First-principles data

compound; symmetry; method; theoretical lowest direct band-gap energy E_dir [eV]
ordered Ge0.75Si0.25; P63mc, hexagonal; r2SCAN; 0.499